DFT results

| formula | symmetry | case | functional | remark | substitution energy [eV] |
|---|---|---|---|---|---|
| orthorhombic ordered In0.5Ga0.5P0.5As0.5 | I212121, orthorhombic | silicon atom occupying an arsenic lattice site, 1 in every 8 substituted | PBE+D3 | doubtful: it includes the strain energy of another functional's geometry | 1.5 |
| RhCuAl4 | I422 | Au substituting for Rh, 1 in 4 | PET-OMat-S (machine-learned potential) | - | 1.6 |
| monoclinic KSbSe2 | P2/c, monoclinic | tellurium atom occupying a selenium lattice site (site 2 of 2), 1 in every 16 substituted | LDA | doubtful: it includes the strain energy of another functional's geometry | 0.5 |
| trigonal HfO2 | P-3m1, trigonal | selenium atom occupying an oxygen lattice site, 1 in every 18 substituted | PBE+D3(BJ) | doubtful | 3.5 |
| Li3NbS4 | P-43m | Cu substituting for Li, 1 in 12 | PBEsol | - | 1.4 |
| monoclinic TiNbAl6 | C2/m, monoclinic | indium atom occupying an aluminum lattice site (next to 8 Al, 1 Nb and 3 Ti), 1 in every 18 substituted | PET-OMat-S (machine-learned potential) | - | 0.8 |
| BN | - | selenium atom occupying a nitrogen lattice site in a sheet, 1 in every 16 substituted | SevenNet-0+D3(BJ) (machine-learned potential) | - | 3.9 |
| HfC | I4/mmm | O substituting for C, under +0.5% of biaxial strain in the (001) plane, 1 in 16 | SevenNet-0 (machine-learned potential) | - | -3.9 |
| trigonal ordered Si0.5Ge0.5 | P3m1, trigonal | arsenic atom occupying a germanium lattice site (site 5 of 6), 1 in every 18 substituted | PBEsol | - | 0.5 |
| hexagonal Sc2AgGeN4 | P-6m2, hexagonal | indium atom occupying a scandium lattice site, 1 in every 8 substituted | LDA | doubtful: it includes the strain energy of another functional's geometry | 4.4 |
| ScInAl2O6 | P-3m1 | Cl substituting for O (site 2 of 3), 1 in 24 | PBEsol | - | 5.3 |
| rhombohedral ordered AlP0.5As0.5 | R3m, rhombohedral | sulfur atom occupying an arsenic lattice site, +1.2% (0001) biaxial strain ({111} of the parent cubic lattice), 1 out of 7 replaced | SevenNet-0+D3(BJ) (machine-learned potential) | - | -0.9 |
| 4H-SiC | - | nitrogen atom occupying a carbon lattice site (site 2 of 2), biaxial ε∥ = -1% on (0001), doping level 1/16 | PW91 | doubtful: it includes the strain energy of another functional's geometry | 0.2 |
| trigonal YPdAl | P31m, trigonal | zinc atom occupying a palladium lattice site (9-fold site), 1 in every 9 substituted | r2SCAN | doubtful: it includes the strain energy of another functional's geometry | 1.1 |
| AlSb | F-43m | P substituting for Sb, 1 in 16 | LAK | doubtful: it includes the strain energy of another functional's geometry | -0.6 |
| orthorhombic ZrSiS | Cmme, orthorhombic | selenium atom occupying a sulfur lattice site, biaxial ε∥ = +1.6% on (110), doping level 1/8 | PBEsol | - | 0.5 |